Computed values

When In2Ga2AsP2Sb in P2 (+2% (100) biaxial strain) is calculated with r²SCAN, the energy relative to the unstrained cell is 6.096 meV/atom and the mean in-plane stress, positive in tension is 1.860 GPa.
We ran PBEsol on TaVTi4Ga2 in I4/mmm (+2% (001) biaxial strain) (remark: without LO-TO splitting) and found that its highest zone-center phonon is 277 cm-1.